DFT results

| formula | symmetry | system | functional | remark | result | measured |
|---|---|---|---|---|---|---|
| Ba5CuZn4 | No. 123 | - | GGA-PBEsol | - | elastic stiffness constant C33 39.59 GPa; elastic stiffness constant C44 17.79 GPa; Poisson's ratio (Hill) 0.257; longitudinal sound speed in the polycrystalline material 2.868 km s⁻¹; polycrystalline shear wave velocity 1.641 km s⁻¹; Debye temperature from elastic constants 172.8 K | - |
| Ta5Rh | No. 65 | +3% uniaxial strain along [100], other dimensions held | r²SCAN | doubtful: the average over energy may be far from the value at the Fermi level itself, and can even change the other way | density of states N(E) averaged over approximately EF ± 0.2 eV 0.716 states/eV per atom | - |
| C4H8N2O2Se | No. 2 | at 4.5 GPa | r²SCAN+D3(BJ) | doubtful: the cell isn't fully relaxed | cell volume per atom 8.0 Å3/atom | - |
| In5As3S3 | No. 25 | - | GGA-PBEsol | doubtful: the gap is so narrow that the bands may be inverted | electron band mass 0.06 m_0 | - |
| YW4Cu3O12 | No. 204 | - | rMS-RPBEl | - | density of states N(E) averaged over approximately EF ± 0.4 eV 0.452 states/eV per atom | - |
| CsCl-type PdIn | - | +1.5% biaxial strain in the (111) plane | HSE06 | - | density of states N(E) averaged over approximately EF ± 0.2 eV 0.254 states/eV per atom; mean carrier speed at the Fermi energy 14.12 10⁵ m/s; mean in-plane stress σ∥ (positive = tensile) 2.676 GPa | - |
| β-SnS | - | - | r²SCAN | - | calculated direct gap Eg,dir 1.056 eV | SnS (orthorhombic, Pnma): smallest direct gap = 1.3 eV (bulk) |
| C4F6 | No. 166 | +2% biaxial strain in the (0001) plane | HISS | - | calculated direct gap Eg,dir 8.541 eV | - |